{"formula": "Cu6SnWSe8", "sg": "I-4m2, No. 119", "case": "cadmium atom occupying a copper lattice site (CdCu), 1 out of 12", "xc": "GGA-PBEsol", "a [angstrom]": 7.997, "unit cell dimension c [angstrom]": 11.29, "mean distance between the dopant and its 4 nearest neighbours [angstrom]": 2.622, "relative change in volume per atom [%]": 2.894}